* InGaZnO4 (amorphous, quench rate = 270 K/ps), O atom (bonded to 3 In; 3.28 Å from the defect) at an O vacancy holding one H (charge +1; as H on metal; the missing O was bonded to 2 In and 1 Ga; nearest metals Ga at 1.9 Å, In at 2.1 Å, In at 2.5 Å, Ga at 3.5 Å and In at 3.5 Å): HSE06 on r²SCAN geometries (remark: such values missed their lab check; a learned potential made the glass) C_Q(¹⁷O) 4.42 MHz